Simulation summary

Compound	Space group	Theory	Result
monoclinic CrCl3	-	r²SCAN+U+rVV10	mean Bader charge on chromium atoms 1.65 e; mean Bader charge on chlorine atoms -0.55 e
LaW2Ge2C	P4/mmm	DFT (r2SCAN)	Re(ε) at 633 nm 9.8; imaginary permittivity ε″ at 633 nm 23
La3Ni2Ga4	C2/m	DFT (r2SCAN)	minimum nickel–gallium bond distance d_min 2.39 Å; minimum lanthanum–nickel bond distance d_min 3.13 Å; minimum lanthanum–gallium bond distance d_min 3.17 Å
CaPtH3	C2/c	DFT (r2SCAN)	calculated direct gap Eg,dir with spin-orbit coupling included 1.51 eV